DFT results

1. PdNi₆ in R-3m, no. 166, in the unit cell of FeNi₆: r²SCAN calculated band gap 0.0 eV
2. CuGaOS in P21/c: LDA+U calculated band gap 0.5 eV
3. ScInCr₂O₈ in P-3m1, no. 164: DSH calculated band gap 2.6 eV
4. Bi₂PbO₅ in Cmc2₁, no. 36: r²SCAN calculated band gap 1.2 eV
5. In₃Al₂Sb₃As₂ in Cm, no. 8, biaxially strained by +2% in the (001) plane: revPBE0 calculated band gap 1.3 eV
6. IrCo₂GeSi₂ in Amm2, no. 38: PBEsol+DMFT calculated band gap 0.0 eV
7. CsNaZn₃O₄ in Cm, no. 8: HSE06 calculated band gap 3.1 eV
8. BaMgCu2P2 in P-3m1, -1.5% biaxial strain in the (10-10) plane: v2-sregTM calculated band gap 0.0 eV